1. Cu$_{3}$Mn$_{2}$TaO$_{6}$ (space group C2/m): HSE06 theoretical direct band gap 2.89 eV, volumetric mass density 6.23 g/cm^3
2. Mg6AsPN2 (space group I-42m): HSE06 theoretical direct band gap 2.27 eV, bandgap calculated with spin–orbit coupling (SOC) 2.23 eV